DFT results

## a-In-Ga-O (cation ratio In:Ga = 2:1), In atom (bonded to 6 O; to 5 O without the defect; 3.30 Å from the defect) at an O vacancy holding one H (charge +1; as H on metal; the missing O was bonded to 4 In; nearest metals In at 2.0 Å, In at 2.3 Å, In at 2.4 Å, In at 2.5 Å and In at 3.3 Å)
LAK on r²SCAN geometries results
remark: such values missed their lab check, which had only other elements; a learned potential made the glass; includes a lasting rearrangement of the glass
¹¹⁵In NQCC (C_Q): -219 MHz

## a-In-Zn-O (cation ratio In:Zn = 2:1), In atom (bonded to 5 O at 2.09 to 2.25 Å), sample 8, generated by quenching, no defect introduced
r²SCAN with semicore states results
remark: such values missed their lab check, which had only other elements; a learned potential made the glass; the sign means little, as η is near 1
¹¹⁵In NQCC (C_Q): 237 MHz